- ordered GeS0.5Se0.5 (P21/m, #11), +0.75% [010] uniaxial strain: rev-vdW-DF2 largest Se–ligand distance in the first coordination shell 2.594 Å, mean transverse normal strain -0.339 %